Simulation summary

| Formula | Case | Theory | Remark | Stable charge state throughout the Ge band gap [e] |
|---|---|---|---|---|
| regular germanium-germanium bond close to the Ge(001)/nitrided GeO2 interface | 1.1 Å into the Ge from interface 2, at a site bonded to 3 Ge + 1 N | TASK | one site in one model; shallow levels aren't counted | 0.00 |